First-principles data

Formula  Case  Functional  Remark  Result
indium gallium oxide (amorphous, 2 In per 1 Ga)  In atom (neighbours O at 2.03, 2.12, 2.14, 2.14, 2.48 and 2.52 Å; nearest metal Ga at 3.16 Å; 2.4 Å from the defect) at interstitial H (charge +1; as a hydroxyl; nearest metals Ga at 2.4 Å, In at 2.4 Å, Ga at 2.6 Å, Ga at 2.6 Å and In at 2.8 Å)  LAK on r2SCAN geometries  such values missed their lab check, which had only other elements; a learned potential made the glass; includes a lasting rearrangement of the glass  indium-115 quadrupolar coupling C_Q -329 MHz; electric field gradient asymmetry parameter 0.30
indium gallium oxide (amorphous, 1 In per 5 Ga)  In atom (bonded to 5 O at 2.04 to 2.16 Å), defect-free quenched configuration #2  HSE06 on r2SCAN geometries  such values missed their lab check, which had only other elements; a learned potential made the glass  indium-115 quadrupolar coupling C_Q 300 MHz
a-InGaZnO (In:Ga:Zn = 1:2:1)  In atom (bonded to 5 O; 3.88 Å from the defect) at an O vacancy holding one H (charge +1; as H on metal; the missing O was bonded to 1 In, 1 Ga and 1 Zn; nearest metals Ga at 1.7 Å, Zn at 1.9 Å, In at 2.9 Å, Zn at 3.5 Å and Ga at 3.5 Å)  LAK on r2SCAN geometries  such values missed their lab check, which had only other elements; a learned potential made the glass; includes a lasting rearrangement of the glass  indium-115 quadrupolar coupling C_Q 224 MHz
a-InGaZnO (In:Ga:Zn = 5:1:6)  In atom (bonded to 4 O and 1 H; to 5 O without the defect; 2.00 Å from the defect) at an O vacancy holding one H (charge -1; as H on metal; the missing O was bonded to 2 In and 2 Zn; nearest metals Zn at 1.9 Å, In at 2.1 Å, In at 2.1 Å, Zn at 2.5 Å and In at 3.2 Å)  LAK on r2SCAN geometries  such values missed their lab check, which had only other elements; a learned potential made the glass; it may ionize in a larger cell; metals trap two of the electrons, and in HSE06 such forms are almost never as stable as charge +1  indium-115 quadrupolar coupling C_Q -250 MHz
amorphous In-Zn oxide (In:Zn = 1:5)  In atom (bonded to 6 O; 3.80 Å from the defect) at an O vacancy (charge +2; the missing O was bonded to 3 In; nearest metals In at 2.1 Å, In at 2.3 Å, In at 2.9 Å, Zn at 2.9 Å and Zn at 3.1 Å)  r²SCAN  such values missed their lab check, which had only other elements; a learned potential made the glass; includes a lasting rearrangement of the glass  indium-115 quadrupolar coupling C_Q -138 MHz; electric field gradient asymmetry parameter 0.53
amorphous In$_{2}$O$_{3}$ (a-In$_{2}$O$_{3}$)  In atom (bonded to 5 O at 2.07 to 2.19 Å), defect-free quenched configuration #2  r2SCAN with semicore states  such values missed their lab check, which had only other elements; a learned potential made the glass  indium-115 quadrupolar coupling C_Q 196 MHz
a-InGaZnO (In:Ga:Zn = 4:2:3)  In atom (bonded to 6 O; 3.63 Å from the defect) at an O vacancy (charge +2; the missing O was bonded to 2 In, 1 Ga and 1 Zn; nearest metals Ga at 2.0 Å, In at 2.1 Å, In at 2.5 Å, Zn at 2.6 Å and Zn at 3.2 Å)  LAK on r2SCAN geometries  such values missed their lab check, which had only other elements; a learned potential made the glass  indium-115 quadrupolar coupling C_Q 158 MHz
amorphous InGaZnO4  In atom (bonded to 6 O; 3.52 Å from the defect) at an O vacancy (charge +2; the missing O was bonded to 3 In and 1 Zn; nearest metals In at 2.2 Å, Zn at 2.3 Å, In at 2.4 Å, In at 2.6 Å and Ga at 3.1 Å)  r²SCAN  such values missed their lab check, which had only other elements; a learned potential made the glass  indium-115 quadrupolar coupling C_Q -162 MHz; electric field gradient asymmetry parameter 0.31
amorphous In-Ga-Zn oxide (In:Ga:Zn = 10:1:1)  In atom (bonded to 5 O; 3.83 Å from the defect) at an O vacancy holding one H (charge +1; as H on metal; the missing O was bonded to 2 In and 1 Ga; nearest metals Ga at 2.0 Å, In at 2.4 Å, In at 2.7 Å, In at 3.1 Å and In at 3.3 Å)  LAK on r2SCAN geometries  such values missed their lab check, which had only other elements; a learned potential made the glass; the sign means little, as η is near 1  indium-115 quadrupolar coupling C_Q -88 MHz
amorphous In-Ga-Zn oxide (In:Ga:Zn = 2:1:3)  In atom (bonded to 5 O; 2.89 Å from the defect) at interstitial H (charge +1; as a hydroxyl; nearest metals Zn at 2.3 Å, Zn at 2.4 Å, Ga at 2.5 Å, In at 2.9 Å and In at 2.9 Å)  r²SCAN  such values missed their lab check, which had only other elements; a learned potential made the glass  indium-115 quadrupolar coupling C_Q 174 MHz; electric field gradient asymmetry parameter 0.84
indium zinc oxide (amorphous, 1 In per 1 Zn)  In atom (bonded to 6 O; 3.77 Å from the defect) at interstitial H (charge -1; as H on metal; nearest metals Zn at 1.7 Å, In at 1.8 Å, In at 3.1 Å, Zn at 3.1 Å and In at 3.3 Å)  HSE06 on r2SCAN geometries  such values missed their lab check, which had only other elements; a learned potential made the glass; usually not the lowest form at this charge; includes a lasting rearrangement of the glass  indium-115 quadrupolar coupling C_Q 142 MHz
a-InGaZnO (In:Ga:Zn = 4:1:1)  In atom (bonded to 6 O; 2.42 Å from the defect) at an O vacancy holding one H (charge -1; as H on metal; the missing O was bonded to 1 In and 2 Ga; nearest metals Zn at 1.7 Å, In at 1.8 Å, In at 2.3 Å, In at 2.4 Å and Ga at 3.5 Å)  LAK on r2SCAN geometries  such values missed their lab check, which had only other elements; a learned potential made the glass; metals trap two of the electrons, and in HSE06 such forms are almost never as stable as charge +1  indium-115 quadrupolar coupling C_Q 120 MHz
indium gallium oxide (amorphous, 1 In per 2 Ga)  In atom (bonded to 5 O at 2.05 to 2.26 Å), defect-free quenched configuration #1  HSE06 on r2SCAN geometries  such values missed their lab check, which had only other elements; a learned potential made the glass  indium-115 quadrupolar coupling C_Q 290 MHz
a-InGaZnO (In:Ga:Zn = 3:1:1)  In atom (neighbours O at 2.12, 2.14, 2.15, 2.22 and 2.34 Å; H at 1.80 Å; nearest metal Zn at 3.10 Å; 1.8 Å from the defect) at interstitial H (charge -1; as H on metal; nearest metals In at 1.8 Å, In at 2.2 Å, Ga at 2.9 Å, In at 3.0 Å and Zn at 3.7 Å)  HSE06 on r2SCAN geometries  such values missed their lab check, which had only other elements; a learned potential made the glass; usually not the lowest form at this charge; includes a lasting rearrangement of the glass  indium-115 quadrupolar coupling C_Q -257 MHz; electric field gradient asymmetry parameter 0.48
indium gallium oxide (amorphous, 3 In per 1 Ga)  In atom (bonded to 5 O; to 6 O without the defect; 3.99 Å from the defect) at an O vacancy holding one H (charge +1; as H on metal; the missing O was bonded to 1 In and 2 Ga; nearest metals Ga at 1.7 Å, In at 2.2 Å, Ga at 2.4 Å, Ga at 2.7 Å and Ga at 3.5 Å)  LAK on r2SCAN geometries  such values missed their lab check, which had only other elements; a learned potential made the glass  indium-115 quadrupolar coupling C_Q 201 MHz
indium zinc oxide (amorphous, 5 In per 1 Zn)  In atom (bonded to 5 O; to 4 O without the defect; 2.43 Å from the defect) at interstitial H (charge -1; as a hydroxyl; nearest metals In at 2.4 Å, In at 2.6 Å, In at 2.6 Å, In at 2.9 Å and In at 3.0 Å)  HSE06 on r2SCAN geometries  such values missed their lab check, which had only other elements; a learned potential made the glass; it may ionize in a larger cell; metals trap two of the electrons, and in HSE06 such forms are almost never as stable as charge +1; includes a lasting rearrangement of the glass  indium-115 quadrupolar coupling C_Q -258 MHz